According to r2SCAN, P on Ga's site at the As core of the 90° Shockley partial in GaAs [F-43m] (Burgers vector 1/6⟨112⟩, line along ⟨110⟩, glide plane (111), core structure: glide set, with the double-period reconstruction, one defect per 16.0 Å of line) (remark: not checked against measurements) has a Fermi level above the bulk VBM at which the defect in the bulk changes between charge states +2 and +1 of 0.45 eV and a Fermi level above the bulk VBM at which the defect in the bulk changes between charge states +1 and 0 of 0.73 eV. According to r²SCAN-D4/SMD//B3LYP-D4, the aqueous cleavage of the Zr-N bond of ZrF3-NHZr(OH)3 (a cluster model of the oxidised surface of a nitride of Zr) by HCl (3 further explicit waters, etchant at 1 mol/L, its parts already together, a path on which the metal first binds the new group) (remark: this method missed its lab check; the metal has fewer neighbors than in many solids, so may react far more easily than its film; the metal may hold too few waters; ωB97M-V's barriers on metals are below measured ones; forms with a further bridge, which can be much lower, were left out) has a Δ‡G at 25 °C (greatest increase from the reactants or any preceding local minimum) of 59.6 kJ mol⁻¹ and a log10 of the per-bond transition state theory rate in s⁻¹ at 25 °C with 1 M preformed etchant complex of 2.3. According to scalar-relativistic CCSD(T), an isolated pair of neutral Br and I atoms (lowest electronic state found, head-on collision, by centre-of-mass energy) (remark: not checked against measurements) has a minimum approach distance at an energy of 1 eV of 2.005 Å, a minimum approach distance at an energy of 3 eV of 1.913 Å, a minimum approach distance at an energy of 10 eV of 1.735 Å, a minimum approach distance at an energy of 30 eV of 1.507 Å, a minimum approach distance at an energy of 100 eV of 1.209 Å and a minimum approach distance at an energy of 300 eV of 0.937 Å. At the HSE06 level, a Ge_{P} center in zinc-blende aluminium phosphide (remark: not checked against measurements) shows a highest stable charge q of 1 e and a lowest charge state that is stable of -1 e. At the r2SCAN level, O_{i}-Si_{C} in 4H-silicon carbide [P63mc] (4H polytype, charge 0, C1 symmetry, local vibrational mode: the highest of 3 found about its light atoms, an asymmetric Si-O-Si stretch) (remark: the structure changed as it relaxed) shows a ν_harm of 1213 cm^-1, a harmonic vibrational frequency with ¹⁸O substituted for ¹⁶O at the defect O atom of 1162 cm^-1, a harmonic frequency with the defect's ²⁸Si replaced by ³⁰Si of 1210 cm^-1 and a harmonic frequency with one ²⁸Si atom 1.58 Å from the defect's O replaced by ³⁰Si of 1209 cm^-1. According to r²SCAN+rVV10, Cu_1 on Mg(0001) (remark: this method missed its lab check on barriers) has a lowest hopping diffusion barrier of 0.017 eV. At the HSE06 on r²SCAN geometries level, an O atom (bonded to 2 In and 1 Zn; 3.24 Å from the defect) at an O vacancy (charge 0; the missing O was bonded to 1 Ga and 3 Zn; nearest metals Zn at 1.5 Å, Ga at 1.5 Å, Zn at 2.0 Å, Zn at 2.3 Å and Zn at 3.4 Å) in amorphous 1:3:6 indium-gallium-zinc oxide (remark: such values missed their lab check; a learned potential made the glass) shows a nuclear quadrupole coupling constant C_Q of ¹⁷O of 6.27 MHz. At the r²SCAN-D4//ωB97X-D3(BJ) level, electron-impact dissociative attachment of CrO2(NH2)2 gas forming CrO(NH2)2 and O⁻ (remark: not checked against measurements; the double hybrid and the other functionals disagree; a structure keeps a stray imaginary mode) shows a reaction threshold energy from thermochemistry at 0 K of 3.95 eV.